rev-vdW-DF2 run on step Mo(CH2CHCH2)* + H* ⟶ CH3CHCH2* + Mo* on the Mo(110) slab finished: Mo–C distance in the transition state, breaking bond = 3.35 Å, forming C-H bond distance at the TS = 1.53 Å, TS imaginary mode frequency with a frozen slab (absolute value) = 798 cm⁻¹, net Bader charge of the adsorbate at the transition state = -0.93 e, zero-point vibrational energy correction to the forward reaction barrier = 0.01 eV